DFT results

crystal & symmetry & functional & remark & result \\
\hline
Ba$_{2}$LuCuO$_{4}$ & P4/mmm & HSE06, on the structure from r²SCAN, of the electrons alone, at long wavelengths & - & birefringence in HSE06 0.020; refractive index in HSE06 1.970 \\
NbCoAs & Pnma & r2SCAN & - & shear modulus 97 GPa; Young's modulus 253 GPa \\
Ti$_{10}$Ge$_{3}$As$_{3}$ & P$\bar{6}$2m & r2SCAN & - & shear modulus 63 GPa; Young's modulus 165 GPa \\
Hf2CuSi4 & Cmcm & r2SCAN & - & density 8.15 g/cm³; energy above competing phases 3 meV/atom; cohesive energy 5.56 eV/atom; states at Fermi level 0.25 per eV per atom \\
SrGa$_{5}$ & P6/mmm & r2SCAN & - & formation energy -0.26 eV/atom \\
Zr3ZnS & Cmcm & linear response in PBEsol & - & electron-phonon coupling λ 0.66 \\
zircon-type ZrSiO$_{4}$ & - & the Bethe-Salpeter equation (on r²SCAN's bands) & - & binding energy of the lowest singlet exciton by the Bethe-Salpeter equation 1.083 eV; height of the lowest singlet exciton above the lowest triplet 119.1 meV; separation of the lowest singlet from the first that isn't dark 0.000 meV \\
ordered In$_{0.125}$Ga$_{0.875}$As & F$\bar{4}$3m & r²SCAN+rVV10 & - & lattice thermal conductivity in its best direction at 300 K by the Boltzmann equation in r2SCAN 25.20 W/(m K); rise in the lattice thermal conductivity in r2SCAN with dispersion forces at 300 K with one isotope of each element 1.15 % \\
ordered Ba$_{0.25}$Sr$_{0.75}$O & Cmmm & r2SCAN & - & density 5.29 g/cm³; energy above competing phases 26 meV/atom; cohesive energy 5.24 eV/atom \\
Rb$_{2}$DyP$_{5}$O$_{15}$ & Cc & DD-r²SCANH & 4f levels left out & computed band gap 9.70 eV \\
BaZn$_{2}$O$_{3}$ & Immm & r²SCANh & - & electronic permittivity 4.13; lowest optical vibration at Γ 93 cm⁻¹; highest vibration at Γ, with the longitudinal shift 618 cm⁻¹ \\
alumotantite (AlTaO$_{4}$) & - & r²SCAN+rVV10 & - & bulk modulus 266 GPa \\